When the ionization equilibrium Zn(CH2N5)2(H2O)4 ⇄ H⁺ + Zn(CH2N5)2(OH)(H2O)⁻ + 2 H2O in aqueous medium (ligand, in any protonation state: 5-aminotetrazolate) is calculated with ωB97M-V/SMD//B3LYP-D4 with no outer waters and a literature proton hydration energy (remark: this method missed its lab check; the method's mean absolute error on like measurements is 4.1 log units), the pKa at 25 °C is 4.8 and the standard Gibbs energy of reaction at 25 °C is 27.6 kJ/mol.
When aqueous [Ce(C2O4)2(H2O)4]⁻ ⇌ [Ce(C2O4)2(OH)(H2O)2]²⁻ + H2O + H⁺ (ligand, in any protonation state: oxalate) is calculated with LC-ωPBE-D3(BJ)/SMD//B3LYP-D4 with no outer waters and a literature proton hydration energy (remark: the same calculation in ωB97M-V/SMD missed its lab check; the method's mean absolute error on like measurements is 4.1 log units), the pKa at 25 °C is 14.3.
When the aqueous protolytic equilibrium [Co(H3SiO4)(H2O)5]²⁺ ⇄ [Co(H3SiO4)(OH)(H2O)4]⁺ + H⁺ (ligand, in any protonation state: silicate) is calculated with ωB97M-V/C-PCM//B3LYP-D4 with no outer waters and a literature proton hydration energy (remark: the same calculation in ωB97M-V/SMD missed its lab check), the pKa at 25 °C is -6.3.
When the solution equilibrium [Mn(C2H3O2)(H2O)4]^+ + H2O <=> [Mn(C2H3O2)(OH)(H2O)4] + H^+ (water as solvent) (ligand, in any protonation state: acetate) is calculated with PBE0-D3(BJ)/SMD//B3LYP-D4 with 12 explicit outer waters (remark: the same calculation in ωB97M-V/SMD missed its lab check; the method's mean absolute error on like measurements is 2.2 log units; a structure keeps a stray imaginary mode), the pKa at 25 °C is 7.9.
We ran r2SCAN-D4/SMD//B3LYP-D4 with 12 explicit outer waters on the aqueous equilibrium [TiF(H2O)5]²⁺ ⇌ [TiF(OH)(H2O)4]⁺ + H⁺ (remark: the same calculation in ωB97M-V/SMD missed its lab check; the method's mean absolute error on like measurements is 2.6 log units) and found that its pKa at 25 °C is 1.0.
When the formation of neutral [Y(C6H4O2)(OH)(H2O)5] plus H2O and H⁺ from the [Y(C6H4O2)(H2O)7]⁺ cation in water (ligand, in any protonation state: catecholate) is calculated with r2SCAN-D4/SMD//B3LYP-D4 with no outer waters and a literature proton hydration energy (remark: the same calculation in ωB97M-V/SMD missed its lab check; the method's mean absolute error on like measurements is 4.0 log units), the pKa at 25 °C is 8.6.
We ran PBE0-D3(BJ)/SMD//B3LYP-D4 with no outer waters and a literature proton hydration energy on the ionization of [WO(H2PO4)2(OH)2(H2O)] in water to its conjugate base [WO2(H2PO4)2(OH)(H2O)]⁻ and H⁺ (ligand, in any protonation state: phosphate) (remark: the same calculation in ωB97M-V/SMD missed its lab check; the method's mean absolute error on like measurements is 4.1 log units) and found that its pKa at 25 °C is -3.4.
We ran ωB97M-V/SMD//B3LYP-D4 with 12 explicit outer waters on the conversion of aqueous [Y(C3H3O4)(H2O)7]²⁺ to [Y(C3H2O4)(H2O)5]⁺ and H⁺ accompanied by loss of 2 H2O molecules (ligand, in any protonation state: malonate) (remark: this method missed its lab check; the method's mean absolute error on like measurements is 1.6 log units) and found that its pKa at 25 °C is 0.9 and its standard Gibbs energy of reaction at 25 °C is 5.1 kJ/mol.